titanium tantalum niobium carbide (TiTaNbC3) (P-3m1, trigonal), P-3m1 ordering, 0% unlike pairs; SevenNet-0 (machine-learned potential); energy per atom referenced to the P-3m1-ordered phase with 33% unlike pairs: 9.135 meV per atom
potassium sodium chloride (K2NaCl3) (P3m1, trigonal), P3m1 ordering, 33% unlike pairs; SevenNet-l3i5 (machine-learned potential); energy per atom referenced to the P-3m1-ordered phase with 33% unlike pairs: 0.000 meV per atom